Calculated properties

Q: What does RPBE on r2SCAN+rVV10 geometries give for single Cd atom on freestanding pristine hexagonal bilayer SiO2 (remark: not checked against measurements)?
A: The barrier to pass through the sheet from where it lands is 2.34 eV.

Q: What does RPBE on r2SCAN+rVV10 geometries give for one antimony atom on an unsupported, defect-free monolayer of 1T-PtSe2 (remark: not checked against measurements; a trap on the path costs more to leave)?
A: The barrier to pass through the sheet from where it lands is 1.88 eV.

Q: What does HSE06+rVV10 on r2SCAN+rVV10 geometries give for one Mn atom on a free-standing 1H-WSe2 monolayer with an Se tetravacancy, two adjacent sites vacant in both the top and bottom faces (remark: not checked against measurements; assumes that the spin changes freely; leaving the opening costs more)?
A: The barrier to pass through the sheet from where it lands is 1.55 eV and the barrier to pass through the sheet from its deepest site is 1.79 eV.

Task: estimate the rev-vdW-DF2 on r2SCAN+rVV10 geometries result for one Mn atom on free-standing monolayer 1H-WS2 with two neighbouring S vacancies in the upper face (remark: not checked against measurements; assumes that the spin changes freely).
Answer: barrier to pass through the sheet from where it lands (from above) 3.35 eV and barrier to pass through the sheet from where it lands (from below) 1.29 eV

Task: estimate the RPBE on r2SCAN+rVV10 geometries result for Cr adatom on freestanding O-doped divacancy graphene with 4 O atoms substituted at the vacancy edge (remark: not checked against measurements; may not be converged; assumes that the spin changes freely; leaving the opening costs more).
Answer: barrier to pass through the sheet from where it lands 0.55 eV and barrier to pass through the sheet from its deepest site 1.79 eV

Q: What does rev-vdW-DF2 on r2SCAN+rVV10 geometries give for one Rh atom on free-standing monolayer 1H-MoS2 with three empty S columns about one ring (remark: not checked against measurements; assumes that the spin changes freely; leaving the opening costs more)?
A: The barrier to pass through the sheet from where it lands is 0.91 eV.

Task: estimate the HSE06+rVV10 on r2SCAN+rVV10 geometries result for one Cr adatom on free-standing monolayer 1H-MoS2 with one Mo replaced by Nb (remark: not checked against measurements; assumes that the spin changes freely).
Answer: barrier to pass through the sheet from where it lands 4.83 eV

Q: What does HSE06+rVV10 on r2SCAN+rVV10 geometries give for single Ti atom on freestanding monolayer 1H-MoS2 with one Mo and its six coordinating S atoms removed (remark: not checked against measurements; the top is a crossing of two electronic states; the empty opening is metastable; assumes that the spin changes freely; leaving the opening costs more; this method shows no barrier at that structure)?
A: The barrier to pass through the sheet from where it lands is -0.23 eV.

Q: What does r2SCAN+rVV10 give for single Mn atom on suspended graphene with a hexavacancy (one C6 ring missing) whose 6 rim atoms are each saturated with one F (remark: not checked against measurements; the top is a crossing of two electronic states; a trap on the path costs more to leave)?
A: The barrier to pass through the sheet from where it lands is 1.03 eV.

Task: estimate the RPBE-D3(0) on r2SCAN+rVV10 geometries result for an isolated N atom on a free-standing pristine graphene sheet (remark: r2SCAN+rVV10 missed the one such barrier measured; bonds of the sheet break open; the atom probably desorbs more easily than it passes; partly strain, at r2SCAN+rVV10's lattice constant).
Answer: barrier to pass through the sheet from where it lands 4.21 eV

Task: estimate the rev-vdW-DF2 on r2SCAN+rVV10 geometries result for Ga/1H-MoS2 monolayer with one upper-face S monovacancy (one Ga atom, no substrate) (remark: not checked against measurements).
Answer: barrier to pass through the sheet from where it lands (from above) 5.17 eV and barrier to pass through the sheet from where it lands (from below) 4.77 eV

Task: estimate the rev-vdW-DF2 on r2SCAN+rVV10 geometries result for one Bi atom on free-standing pristine monolayer 1T-TiS2 (remark: not checked against measurements; assumes that the spin changes freely).
Answer: barrier to pass through the sheet from where it lands 3.55 eV

Task: estimate the rev-vdW-DF2 on r2SCAN+rVV10 geometries result for Cs adatom on a free-standing h-BN monolayer with a 21.8° 5-7 grain boundary with B-B bonds (remark: not checked against measurements).
Answer: barrier to pass through the sheet from where it lands (from above) 9.46 eV and barrier to pass through the sheet from where it lands (from below) 9.58 eV

Task: estimate the HSE06+rVV10 on r2SCAN+rVV10 geometries result for a single W adatom on free-standing pristine monolayer 1H-WSe2 under 6% biaxial tensile strain (remark: not checked against measurements; a trap on the path costs more to leave).
Answer: barrier to pass through the sheet from where it lands 1.34 eV

Task: estimate the RPBE on r2SCAN+rVV10 geometries result for one Co atom on free-standing graphene with a six-atom hole (one ring) whose 6 rim atoms each carry one F (remark: not checked against measurements; a trap on the path costs more to leave).
Answer: barrier to pass through the sheet from where it lands 0.82 eV

Task: estimate the rev-vdW-DF2 on r2SCAN+rVV10 geometries result for one K atom on unsupported monolayer h-BN with a di-vacancy defect (remark: not checked against measurements).
Answer: barrier to pass through the sheet from where it lands 4.64 eV

Task: estimate the rev-vdW-DF2 on r2SCAN+rVV10 geometries result for one nickel atom on an unsupported, defect-free monolayer of 1T-PtS2 (remark: not checked against measurements; may not be converged).
Answer: barrier to pass through the sheet from where it lands 2.39 eV

Q: What does RPBE on r2SCAN+rVV10 geometries give for a single Ir adatom on free-standing pristine monolayer 1H-MoS2 under 6% biaxial tensile strain (remark: not checked against measurements; a trap on the path costs more to leave)?
A: The barrier to pass through the sheet from where it lands is 1.18 eV.

Task: estimate the HSE06+rVV10 on r2SCAN+rVV10 geometries result for one Na atom on free-standing monolayer h-BN with a single B vacancy (remark: not checked against measurements; leaving the opening costs more).
Answer: barrier to pass through the sheet from where it lands 3.31 eV

Task: estimate the r2SCAN+rVV10 result for single gallium adatom on suspended monolayer WS2 (1H polytype) without defects (remark: not checked against measurements).
Answer: barrier to pass through the sheet from where it lands 5.61 eV

Q: What does RPBE on rev-vdW-DF2 geometries give for single Ti atom on freestanding 1H-TaS2 monolayer with an S divacancy formed by removing the top and bottom S atoms of one column (remark: not checked against measurements)?
A: The barrier to pass through the sheet from where it lands is 3.09 eV.

Task: estimate the RPBE on r2SCAN+rVV10 geometries result for Au adatom on freestanding perfect graphene, biaxially stretched by 6% (remark: not checked against measurements).
Answer: barrier to pass through the sheet from where it lands 8.51 eV

Task: estimate the rev-vdW-DF2 on r2SCAN+rVV10 geometries result for one Pd atom on free-standing graphene with a single C vacancy (remark: not checked against measurements; leaving the opening costs more).
Answer: barrier to pass through the sheet from where it lands 3.28 eV

Task: estimate the HSE06+rVV10 on r2SCAN+rVV10 geometries result for one Ru atom on free-standing monolayer 1H-MoS2 with a vacancy of one Mo and three of its S neighbours (cut from the upper face) (remark: not checked against measurements; assumes that the spin changes freely; leaving the opening costs more; this method shows no barrier at that structure).
Answer: barrier to pass through the sheet from where it lands (from below) -0.01 eV